Simulation summary

When the initial uptake of bis(cyclopentadienyl)dimethylhafnium after the inhibitor 3-hexyne (100 Pa; a layer with a one-molecule gap in each cell wherever it stays) on adsorbate-free W(110) against non-crystalline Si3N4 with 4.3 NH2 and 4.3 NH per square nanometre (at 10 Pa precursor) is calculated with transition-state theory on optB88-vdW//r2SCAN+rVV10 (no better than guessing on published processes) (remark: r2SCAN+rVV10 missed its lab check on sticking probabilities; first steps on ideal surfaces, not a film's selectivity; one patch of a glass that a learned potential made; the limits are for a further step that takes 1 s or no time; the slab has a lower form; this approach missed its lab check on selectivity; uptake on W(110) is rough), the lower limit of log10 of the uptake rate on W(110) over that on Si3N4 (350 °C) is -19.4 and the upper limit of log10 of the uptake rate on W(110) over that on Si3N4 (350 °C) is -18.3.